{"compound": "YIn3N4", "space_group": "Pm-3m", "method": "PET-OMAD-S (machine-learned potential)", "G_VRH [GPa]": 100.2, "E_VRH [GPa]": 248.3, "elastic stiffness constant C11 [GPa]": 277.9, "elastic stiffness constant C12 [GPa]": 98.98, "elastic stiffness constant C44 [GPa]": 108.1, "ν_VRH": 0.239}
{"compound": "AlP2N3", "space_group": "C2/m", "system": "+1% biaxial strain in (001), no Poisson relaxation", "method": "rev-vdW-DF2", "average nearest-neighbor distance ⟨dNN⟩ [angstrom]": 1.723, "shortest N–X distance (X in the first shell) [angstrom]": 1.662, "first-shell N bond distance (max.) [angstrom]": 1.893}